Simulation summary

* AlTiN2 (I4_1/amd), O trapped at a vacancy of Ti, O next to 1 N and 1 Al, one Al atom moved from its own site to a site of Ti, host N displaced off the lattice sites: r2SCAN meta-GGA shortest O-N interatomic distance 1.42 Å, shortest O-Al interatomic distance 1.84 Å, off-center displacement of O from the vacancy at the nearest ideal N site 0.89 Å, O displacement from the center of the nearest Al vacancy 1.5 Å